{"compound": "low-density a-InGaZnO₄ (ρ = 4.75 g/cm³)", "system": "O atom (bonded to 2 In, 1 Ga and 1 Zn at 1.95 to 2.29 Å), sample 4, generated by quenching, no defect introduced", "method": "r2SCAN with semicore states", "remark": "such values missed their lab check; a learned potential made the glass", "C_Q (e²qQ/h) of ¹⁷O [MHz]": 3.14}